Computed values

According to r2SCAN, monoclinic nickel oxide (Ni5O6) (#12) has a formation energy of -1.10 eV per atom.
At the r2SCAN level, orthorhombic rubidium chromium manganese phosphide (Rb3CrMn2P3) (#67) shows a formation energy of -0.57 eV per atom.
According to r2SCAN+U+rVV10, monoclinic rubidium cobalt iodide (Rb2CoI4) (#11) has a formation energy of -1.13 eV per atom.
At the r2SCAN level, tetragonal thallium tungsten oxide (Tl4WO5) (#79) shows a formation energy of -1.44 eV per atom.